Simulation summary

## Ni2Si (space group Pnma, No. 62), DFT-r2SCAN optimised structure, b_0 < a_0 < c_0
r2SCAN results
mean Fermi velocity: 4.56 ×10⁵ m/s

## fluorite-type LaH2, crystal structure from r2SCAN
PBEsol results
mean Fermi velocity: 5.18 ×10⁵ m/s

## Li2AuBi (space group F-43m, No. 216), crystal structure from r2SCAN
LAK results
remark: the lattice has imaginary phonons at 295 K in one or more functionals
mean Fermi velocity: 9.76 ×10⁵ m/s

## CrGa4 (space group Im-3m, No. 229), crystal structure from r2SCAN
PBEsol results
mean Fermi velocity: 4.42 ×10⁵ m/s

## SrCd2Ga2 (space group I4/mmm, No. 139), crystal structure from r2SCAN
LAK results
mean Fermi velocity: 9.65 ×10⁵ m/s

## SrNi2P4 (space group Fddd, No. 70), r2SCAN-relaxed structure, a < b < c
r2SCAN results
mean Fermi velocity: 4.17 ×10⁵ m/s

## CaPd3O4 (space group Pm-3n), r2SCAN structure
r2SCAN results
remark: it has a gap, or nearly one, in some functional, so may be no metal
mean Fermi velocity: 2.15 ×10⁵ m/s

## ZrGa2 (space group Cmmm, No. 65), r2SCAN-optimized geometry with lattice parameters a < c < b
r2SCAN results
mean Fermi velocity: 6.60 ×10⁵ m/s

## Pd3Te2 (space group Cmcm, No. 63), r2SCAN-optimized geometry with lattice parameters a < c < b
r2SCAN + spin-orbit coupling results
mean Fermi velocity: 5.67 ×10⁵ m/s

## K2Ni12As7 (space group P-6, No. 174), crystal structure from r2SCAN
LAK results
mean Fermi velocity: 2.66 ×10⁵ m/s

## YIrGe (space group Pnma, No. 62), DFT-r2SCAN optimised structure, b_0 < a_0 < c_0
r2SCAN results
mean Fermi velocity: 4.31 ×10⁵ m/s

## Chevrel-phase LaMo6S8, crystal structure from r2SCAN
LAK results
mean Fermi velocity: 1.57 ×10⁵ m/s

## Ta3Ru5B2 (space group P4/mbm, No. 127), crystal structure from r2SCAN
HSE06 results
mean Fermi velocity: 6.82 ×10⁵ m/s

## La3Ga (space group Pm-3m, No. 221), crystal structure from r2SCAN
r2SCAN results
remark: the lattice has imaginary phonons at 295 K in one or more functionals
mean Fermi velocity: 4.04 ×10⁵ m/s

## HfRuP (space group P-62m, No. 189), crystal structure from r2SCAN
r2SCAN results
mean Fermi velocity: 2.99 ×10⁵ m/s

## koutekite (Cu5As2), r2SCAN cell and atomic positions, with b > a > c
PBEsol results
mean Fermi velocity: 6.63 ×10⁵ m/s

## β1-Mg3In, crystal structure from r2SCAN
r2SCAN + spin-orbit coupling results
mean Fermi velocity: 9.43 ×10⁵ m/s

## NiAs-type ScTe (space group P6_3/mmc, No. 194), crystal structure from r2SCAN
HSE06 results
remark: without dispersion, so weakly bound layers or chains may lie too far apart
mean Fermi velocity: 5.00 ×10⁵ m/s

## IrIn2 (space group Fddd, No. 70), r2SCAN-relaxed structure, a < b < c
HSE06 results
mean Fermi velocity: 7.35 ×10⁵ m/s

## ZrCuSi (space group Pnma), r2SCAN structure, axes b < a < c
PBEsol results
mean Fermi velocity: 3.59 ×10⁵ m/s

## BaAu2 (space group P6/mmm, No. 191), crystal structure from r2SCAN
HSE06 results
mean Fermi velocity: 9.62 ×10⁵ m/s

## Hf5Sn4 (space group P63/mcm), r2SCAN structure
PBEsol results
mean Fermi velocity: 4.26 ×10⁵ m/s

## NiPdSi (space group P-62m, No. 189), crystal structure from r2SCAN
HSE06 results
mean Fermi velocity: 7.12 ×10⁵ m/s

## LaAu2Si2 (space group I4/mmm), r2SCAN structure
r2SCAN + spin-orbit coupling results
mean Fermi velocity: 8.15 ×10⁵ m/s